OFR2 predicts that YRuIr (Imma) (remark: doubtful: it includes the strain energy of another functional's geometry) has an E$_f$ of -0.58 eV/atom.